inverse Heusler Fe2NiGa(100), a half-occupied layer of FeGa termination above FeNi by r²SCAN → tensile surface stress averaged over directions 3.1 N/m
TaNb2C3(001) [No. 12], a half-occupied layer of Nb termination above 3 C by r²SCAN → tensile surface stress averaged over directions 0.2 N/m
C10H12CdN4O4(010) [No. 2], H termination above C, 2 H and C by r²SCAN+rVV10 → tensile surface stress averaged over directions 0.1 N/m
YPdSi [Pmmn], (021) surface, ending in Y4Pd2Si2 over Pd by r²SCAN → tensile surface stress averaged over directions 1.3 N/m
Ti3AuAl2(010) [No. 65], Ti termination above Al by r²SCAN → tensile surface stress averaged over directions 1.7 N/m
AlWO4(111) [No. 65], 2 O termination above AlW by r²SCAN+U → tensile surface stress averaged over directions 2.1 N/m
Nb4CuSi [P4/mcc], (001) surface, ending in half a plane of CuSi over 4 Nb by r²SCAN → tensile surface stress averaged over directions 2.6 N/m
Cu2ZnSnTe2Se2(001) [No. 5], a half-occupied layer of Zn termination above Te by r²SCAN+rVV10 → tensile surface stress averaged over directions 0.1 N/m
Sr2RuO5 [Pnma], (001) surface, ending in Sr over O by r²SCAN → tensile surface stress averaged over directions 0.1 N/m
FeGa4Al(001) [No. 140], a half-occupied layer of Al termination above 2 Ga by r²SCAN → tensile surface stress averaged over directions 0.4 N/m
Sc4RuCu2Ga(10-11) [No. 166], a half-occupied layer of Ga termination above Sc by r²SCAN → tensile surface stress averaged over directions 1.9 N/m
LaNiGa(100) [No. 14], La termination above Ga by r²SCAN → tensile surface stress averaged over directions 1.6 N/m
TlGaI4(001) [No. 14], I termination above I by r²SCAN+rVV10 → tensile surface stress averaged over directions 0.1 N/m
PtGeSeS2(001) [No. 12], S termination above Ge by r²SCAN+rVV10 → tensile surface stress averaged over directions 0.1 N/m
CaAg(010) [No. 63], Ca termination above Ag by r²SCAN → tensile surface stress averaged over directions 0.5 N/m
Mg2ZnIn(100) [No. 123], a half-occupied layer of Mg termination above ZnIn by r²SCAN → tensile surface stress averaged over directions 1.0 N/m